{"formula": "GaN:Hf (P6_3mc, N_Hf = 6.1×10²⁰ cm⁻³, substitutional on 1.39% of the Ga sublattice)", "case": "neutral dopants in a periodic supercell, undoped r2SCAN lattice parameters, without SOC", "xc": "r2SCAN", "remark": "the same calculation in HSE06 missed its lab check", "Burstein–Moss shift of the undoped host at the same electron concentration in the rigid-band approximation [eV]": 1.088, "optical effective mass m*_opt from rigidly filling the undoped host's conduction band with as many electrons [mₑ]": 0.370, "unscreened plasma energy of the undoped host in the rigid-band approximation at the same electron concentration [eV]": 1.51}
{"formula": "amorphous GeO2", "case": "one HF molecule", "xc": "rev-vdW-DF2 on r²SCAN+rVV10 geometries", "remark": "not checked against measurements; a learned potential made the glass", "solution energy at the most stable site (relative to the free gas, negative if bound, median of 5 cells) [eV]": -0.53}
{"formula": "reaction N2H4* → 2 NH2* on Ru(10-15) precovered with 2.4 Me-amd per nm²", "case": "1.69 nm² cell, Me-amd: N,N'-dimethylacetamidinate", "xc": "optB88-vdW//rev-vdW-DF2", "remark": "not checked against measurements", "reaction energy E_rxn, non-interacting separate adsorbates [eV]": -2.02}
{"formula": "m-HfO2", "case": "N on the O site next to Ta on the Hf site (NO–TaHf), O site in a shell of 3 Hf, mean radius 2.08 Å, charge states +2 and +1 with net moments of 0 μB and 1 μB respectively", "xc": "DD-r²SCAN", "remark": "one charge is never the lowest (negative U); a lower electronic state was found; such values missed their lab check", "Franck–Condon relaxation energy in charge state +2 after a vertical transition from charge state +1 [eV]": 2.21, "Franck–Condon relaxation energy in charge state +1 after a vertical transition from charge state +2 [eV]": 3.96}
{"formula": "surface step (CH3)2NNH2* + O* → CH3N(CH2)NH2* + OH* on an Mo(110) slab carrying 10.7 preadsorbed O atoms per nm²", "case": "1.12 nm² of surface per periodic cell", "xc": "harmonic transition-state theory on RPBE//rev-vdW-DF2", "remark": "the layer rearranges into a higher form than its reference, and a lower one may exist; the layer has a lower arrangement that the search missed; may be too fast, as any rise to the separated fragments isn't counted", "log10 of the site-normalized forward rate constant in s⁻¹ at unit coverages, 200 °C": -12.2, "log10 of the site-normalized forward rate constant in s⁻¹ at unit coverages, 300 °C": -7.9, "log10 of the site-normalized forward rate constant in s⁻¹ at unit coverages, 400 °C": -4.8}
{"formula": "amorphous indium-zinc oxide (5:1 In:Zn)", "case": "In atom (with a share of the trapped electrons; neighbours O at 2.10, 2.15, 2.19, 2.33 and 2.60 Å; nearest metal In at 3.10 Å; 1.85 Å from the defect) at an O vacancy (charge 0; the missing O was bonded to 3 In; nearest metals In at 1.7 Å, In at 1.8 Å, In at 2.1 Å, In at 3.5 Å and In at 3.8 Å)", "xc": "LAK ΔSCF on r²SCAN geometries", "remark": "not checked against measurements; a learned potential made the glass; it may ionize in a larger cell", "XPS chemical shift ΔE_b of the In 3d level relative to its mean in the defect-free film [eV]": -0.30}
{"formula": "a bilayer of GaSe-type GaInS2 (S-Ga-In-S from the bottom) with its upper layer shifted 1/6 of the cell's long diagonal from AbbA AbbA stacking", "case": "sites lettered from the bottom, anions in capitals, AbbA BccB is at 1/3", "xc": "r²SCAN+rVV10", "remark": "not checked against measurements", "total energy relative to the AbbA BccB-stacked bilayer [meV per unit cell]": 46.73, "vertical distance between the nearest atomic planes of adjacent layers [Å]": 3.489, "dipole potential step (upper vacuum relative to lower vacuum) [mV]": -770.0}
{"formula": "GeAsSe", "sg": "Pnna", "case": "B at an interstitial site (B_i)", "xc": "r²SCAN+rVV10", "remark": "the spin is unsure; a lower state may be missing; the guest may have taken a host atom's site", "unpaired-electron count n_unp at a net charge of +1": 0.0}
{"formula": "Os", "sg": "P6_3/mmc", "case": "substrate-free layer, 1.08 nm thick, parallel to the (0001) plane, thickness: 5 atomic layers, top-side adsorbate: ordered N at 7.7 atoms/nm², temperature: 300 K, transport direction: [11-20]", "xc": "PBEsol on rescaled r²SCAN geometries", "remark": "not checked against measurements", "ballistic electrical conductance per unit width with a rigid -0.2 eV shift of the Fermi level [G₀/nm]": 13.8, "ballistic electrical conductance per unit width with a rigid -0.1 eV shift of the Fermi level [G₀/nm]": 14.6, "ballistic electrical conductance per unit width with a rigid +0.1 eV shift of the Fermi level [G₀/nm]": 15.2, "ballistic electrical conductance per unit width with a rigid +0.2 eV shift of the Fermi level [G₀/nm]": 15.2}
{"formula": "rutile SnO2", "sg": "P42/mnm", "case": "Zn on Sn's site, charge +2, spin 2, about C2v symmetry, nucleus: Zn with 4 O at 1.93 to 2.08 Å, part of the defect, 2.33 Å from the atom with the most spin", "xc": "r²SCAN on HSE06 geometries", "remark": "a lower, rearranged state exists", "C_Q(⁶⁷Zn) [MHz]": -23.2, "net unpaired spin inside the atomic Voronoi polyhedron [electrons]": 0.042}
{"formula": "amorphous As2Se3", "case": "reaction As-As + H2 → As-H + H-As of one molecule with one As-As bond, at one 2.54 Å bond picked for a low transition state, with the attacked As bonded to 2 Se and 1 As, and the leaving As to 2 Se and 1 As at angles of 84° and 99° to the bond, at the transition state", "xc": "r²SCAN+rVV10", "remark": "a learned potential made the glass; other bonds change too; the gap nearly closes, so one determinant may be unreliable", "net atomic charge on the attacked As (Bader) [e]": 0.40, "Bader charge on the leaving As atom [e]": 0.36, "net Bader charge on the reacting molecule's attacking H [e]": -0.04, "net Bader charge on the transferring H [e]": -0.01}
{"formula": "(111)-oriented bixbyite In2O3 with a bare surface", "case": "surface In atom (bonded to 5 O, and to O of the adsorbate; 0.9 Å below the adsorbate-free surface's top heavy atom) beside intact adsorbed iPrOH, adsorption density 0.56 nm⁻²", "xc": "HSE06 ΔSCF on r²SCAN+rVV10 geometries", "In 3d5/2 core-level shift with respect to the substrate line [eV]": -0.07}
{"formula": "amorphous In-Ga-Zn oxide (In:Ga:Zn = 1:1:4)", "case": "Zn atom (bonded to 4 O; to 5 O without the defect; 2.18 Å from the defect) at an O vacancy (charge 0; the missing O was bonded to 2 In and 2 Zn; nearest metals In at 1.5 Å, Zn at 1.8 Å, Zn at 2.2 Å, Ga at 3.0 Å and In at 3.1 Å)", "xc": "r2SCAN", "remark": "not checked against measurements; a learned potential made the glass; with the core hole its sign may differ", "initial-state Zn 1s core-level shift (CLS) from the mean Zn binding energy in the defect-free film [eV]": 0.73, "change in the atom's initial-state Zn 1s binding energy on introducing the defect [eV]": 0.56}
{"formula": "cleavage of the Hf–O bond by aqueous F⁻ in the Hf(OH)3-OHf(OH)3 cluster model of HfO2", "case": "explicit solvation by 3 further H2O, 1 mol dm⁻³ etchant, mechanism in which the metal first coordinates the new ligand", "xc": "ωB97M-V/SMD//B3LYP-D4", "remark": "this method missed its lab check; includes the metal's uptake of water; the metal may hold too few waters; forms with a further bridge, which can be much lower, were left out", "Gibbs free energy of association of the separated reactants into the reactant complex at 25 °C [kJ mol⁻¹]": -67.6, "Gibbs free energy change at 25 °C from the separated reactants to transition state 1 (Hf-F bond-forming step) [kJ mol⁻¹]": -59.9, "relative free energy of the pre-cleavage intermediate carrying a new non-aqua ligand on the metal (25 °C, sum of isolated reactants set to zero) [kJ mol⁻¹]": -135.9, "relative free energy of TS2 at 25 °C (Hf-O cleavage, separated reactants taken as zero) [kJ mol⁻¹]": -77.0, "Gibbs free energy change from the separated reactants to the product complex at 25 °C [kJ mol⁻¹]": -82.8}
{"formula": "amorphous indium-gallium oxide (1:2 In:Ga)", "case": "Ga atom (bonded to 4 O; 3.75 Å from the defect) at interstitial H (charge +1; as a hydroxyl; nearest metals Ga at 2.4 Å, Ga at 2.5 Å, In at 2.6 Å, Ga at 2.9 Å and In at 3.3 Å)", "xc": "r2SCAN", "remark": "such values missed their lab check; a learned potential made the glass; includes a lasting rearrangement of the glass", "NQCC C_Q for Ga-71 [MHz]": -28.7, "η (EFG)": 0.77}
{"formula": "ruthenium substituted for nickel at the Σ11 (113)[1-10] symmetrical tilt grain boundary in fluorite-structured NiSi2", "case": "solute coverage of one atom per 0.72 nm²", "xc": "r2SCAN", "remark": "not checked against measurements; the cut leaves faces that lie above the crystal's plain ones", "Δ(2γ_int) per solute atom in the Rice-Wang model, solute at its most stable site on either fracture surface (negative = embrittling) [eV]": 0.84, "change in ideal work of separation per area, solute in its most stable free-surface site on either side [J/m^2]": 0.19, "free-surface segregation energy ΔE_seg^FS in NiSi2, relative to the solute on a substitutional bulk site, for the most stable site on either fracture surface (negative = segregation favored) [eV]": 0.74}